DFT results

We ran HSE06 on Cl_O in amorphous In-Ga-Zn-O (In:Ga:Zn = 4:2:3) (remark: a learned potential made the glass; not checked against measurements; some of its traps are shallow in r2SCAN, and may ionise in a larger cell) and found that its standard deviation over sites of the transition level (+1/-1) is 0.13 eV.

We ran HISS on O interstitial in 3:1:2 (In:Ga:Zn) amorphous In-Ga-Zn oxide (remark: a learned potential made the glass; not checked against measurements, and a related check on crystals missed) and found that its standard deviation over sites of the transition level (0/-2) is 0.18 eV and its standard deviation over sites of the transition level above valence band (0/-2) is 0.18 eV.

When interstitial H in loosely packed, low-density amorphous InGaZnO4 (5.24 g/cm³) is calculated with HISS (remark: a learned potential made the glass; not checked against measurements), the standard deviation over sites of the transition level (+1/-1, counting only the hydride at -1) is 0.19 eV.

When N on O's site in amorphous Ga-Zn oxide (Ga:Zn = 1:1) is calculated with HISS (remark: a learned potential made the glass; not checked against measurements, and a related check on crystals missed; a single hole may be bound too weakly), the standard deviation over sites of the transition level (+1/0) is 0.47 eV, the standard deviation over sites of the transition level (0/-1) is 0.30 eV, the standard deviation over sites of the transition level above valence band (+1/0) is 0.41 eV and the standard deviation over sites of the transition level above valence band (0/-1) is 0.33 eV.